Calculated properties

r²SCAN gives the (111) surface of Cu3TaSe2S2 (space group Cmm2) a surface energy σ of 0.63 J m⁻².

r²SCAN+rVV10 predicts that the (0001) surface of Si5C5H2 (space group P3m1) has a surface energy σ of 0.17 J m⁻².

r²SCAN predicts that the monoclinic OV3 (40-1) surface (space group C2/m, No. 12) has a surface energy σ of 2.52 J m⁻².

r²SCAN+rVV10 gives the T2-Al2C2Mg (01-11) surface (space group P-3m1, No. 164) a surface energy σ of 1.78 J m⁻².

r²SCAN gives the orthorhombic AuBa3F48P8 (011) surface (space group Fmm2, No. 42) (remark: perhaps lowered by a distortion) a surface energy σ of 0.15 J m⁻².

r²SCAN+rVV10 gives the tetragonal BCuSe2 (112) surface (space group P-4m2, No. 115) a surface energy σ of 0.31 J m⁻².

r²SCAN predicts that the cubic Ni3Sb4Sm3 (111) surface (space group I-43d, No. 220) (NSP calculation) has a surface energy σ of 1.16 J m⁻².

r²SCAN predicts that the tetragonal AlPd40Sc7Sn8 (112) surface (space group I4/mmm, No. 139) has a surface energy σ of 1.60 J m⁻².

r²SCAN+rVV10 predicts that the (001) surface of Cu4Ga3AlTe8 (space group C2) has a surface energy σ of 0.50 J m⁻².

r²SCAN gives the orthorhombic Al9Cu2Y3 (100) surface (space group Immm, No. 71) a surface energy σ of 1.29 J m⁻².

r²SCAN+rVV10 predicts that the (001) surface of Y3ScO4(O2)2 (space group C2/m) has a surface energy σ of 0.88 J m⁻².

r²SCAN predicts that the tetragonal Cu2MgSi2 (101) surface (space group I4/mmm, No. 139) has a surface energy σ of 1.05 J m⁻².